DFT results

DFT (r2SCAN) predicts that Cs2NaLi2Br5 in P1 has an effective mass of electrons of 0.39 m_0.
DFT-PBEsol gives Sr3AsClBr2 in P4/mmm, No. 123 an effective mass of electrons of 0.37 m_0.